1. thermal ALD of PtSi on Si-terminated PtSi(011) (axes b < a < c) from Pt(CH3)2(cod), then SiH4, then H2, doses: 10 Pa for 2 s then 100 Pa for 10 s then 100 Pa for 10 s, with 5 s purges, cod: 1,5-cyclooctadiene: a mean-field microkinetic model on rev-vdW-DF2 (worse than guessing on published processes) (remark: this model missed its lab check; growth from the precursor alone may be false; the model has no sink for the precursor's carbon, so any that stays limits growth; saturation is unsure, as dense layers rebuild the surface; no growth of PtSi, with solid SiC favoured; that may be false, as this functional puts deposition too far uphill; not yet steady) net Pt growth per cycle (100 °C) 0.0057 atoms/nm², net Si growth per cycle (100 °C) 0.0057 atoms/nm²